* clean monoclinic HfO2(-111) surface, C atom (bonded to 3 H and O) of intact adsorbed MeOH, adsorbed at an areal density of 0.76/nm²: PBEsol ΔSCF on r2SCAN+rVV10 geometries (remark: its lab check passed, but had no case like this) core-level C 1s binding energy (from the vacuum level of the adsorbate-free surface, calibrated to one measured line) 291.73 eV
* α-cristobalite SiO2(101) with 4.9 single silanols per nm², C atom (in a molecule with no bond to the surface; bonded to 3 H and C; one of 3 alike) of intact adsorbed (3-aminopropyl)triethoxysilane, coverage 0.61 per nm²: HSE06 ΔSCF on r2SCAN+rVV10 geometries (remark: its lab check passed, but had no case like this) core-level C 1s binding energy (from the vacuum level of the adsorbate-free surface, calibrated to one measured line) 290.22 eV
* clean (0001) surface of ruthenium, C atom (in C6H5S; bonded to H and 2 C, and to Ru of the surface; C-C 1.44 Å, C-surface Ru 2.18 Å; one of 2 alike) of reacted PhSH (split into C6H5S (on Ru) and H (on Ru)), adsorbed at an areal density of 0.99/nm²: r2SCAN ΔSCF on r2SCAN+rVV10 geometries (remark: its lab check passed, but had no case like this; other products may be lower) core-level C 1s binding energy (from the Fermi level, calibrated to one measured line) 284.20 eV